1. N on O's site near the interface of Al2O3 on Al0.25Ga0.75N(0001), 1.7 Å into the amorphous Al2O3 from interface 2, the N face, (000-1), of Al0.25Ga0.75N against Al2O3, at a site bonded to 3 Al, Fermi level at the VBM of Al0.25Ga0.75N, against N2 molecules and O2 molecules: r2SCAN meta-GGA (remark: one site in one model; includes a wider rearrangement of the stack; not converged with the cell's size; not checked against measurements) formation energy (charge +2) 4.95 eV
2. cyclic adsorbate cyclo[C(CHCO)CHCHCHCH] on a Rh(100) slab: rev-vdW-DF2 (remark: this method missed its lab check) formation energy (against H2O(g), CH4(g) and H2(g)) 5.72 eV
3. Al/Ru-terminated RuAl(110) with adsorbed CHNC: r²SCAN+rVV10//rev-vdW-DF2 (remark: the same calculation in rev-vdW-DF2 missed its lab check; the slab's lower magnetic state isn't used) formation energy (against CH4(g), NH3(g) and H2(g)) 3.65 eV
4. CH$_{3}$C(C)NC on Al/Co-terminated CoAl(110) in the presence of preadsorbed iodine (2.2 × 10¹⁴ atoms/cm²), A = 0.91 nm²: optB88-vdW//rev-vdW-DF2 (remark: the same calculation in rev-vdW-DF2 missed its lab check on clean surfaces) formation energy (against CH4(g), NH3(g) and H2(g)) 4.53 eV
5. interstitial H atom near the interface of a HfO$_{2}$ layer on Si(001), 0.7 Å into the amorphous HfO2 from interface 1, the upper (001) face of Si against HfO2, bonded to 1 O at charge +1, bonded to 1 Hf + 1 Si at charge -1, Fermi level at the VBM of Si, against H2 molecules: r2SCAN meta-GGA (remark: one site in one model; its depth differs with its charge; not checked against measurements) formation energy (charge +1) -0.67 eV
6. a C vacancy near the interface of nitrided SiO2 on the polar faces of 4H-SiC, 5.8 Å into the 4H-SiC from interface 2, the C face, (000-1), of 4H-SiC against nitrided SiO2, at a site bonded to 4 Si, Fermi level at the VBM of 4H-SiC, against graphite: HSE06 hybrid DFT (remark: one site in one model; not checked against measurements) formation energy (charge +2) 1.64 eV, formation energy (charge +1) 3.18 eV, formation energy (charge 0) 4.82 eV, formation energy (charge -1) 7.64 eV, formation energy (charge -2) 10.40 eV
7. Na_i point defect near the interface of a-Al$_{2}$O$_{3}$ on a-InGa$_{3}$Zn$_{2}$O$_{8}$, 1.5 Å into the amorphous InGa3Zn2O8 from interface 2, bonded to 5 O + 1 Zn at charge +1, Fermi level at the VBM of amorphous InGa3Zn2O8, against bcc Na: r2SCAN meta-GGA (remark: one site in one model; includes a wider rearrangement of the stack; the defect moves or rebonds away from this site; not checked against measurements) formation energy (charge +1) -3.35 eV
8. substitutional nitrogen impurity (N_O) in an amorphous oxide of Ga and Zn in the atomic ratio 2:1, averaged over 3 sites with the defect anion coordinated by 2 Ga and 1 Zn, E$_{F}$ at the CBM, referenced to ½N$_{2}$ and ½O$_{2}$: HSE06 hybrid DFT (remark: a learned potential made the glass; not checked against measurements, and a related check on crystals missed) formation energy (charge -1) 3.65 eV